We ran r²SCAN on beta-CdC2O4 (T/K = 300) and found that its isotopically pure lattice thermal conductivity is 3.9 W/(m·K), its lattice contribution to the thermal diffusivity is 1.8 mm²/s and its heat-capacity-weighted anharmonic phonon linewidth as a percentage of frequency is 2.4.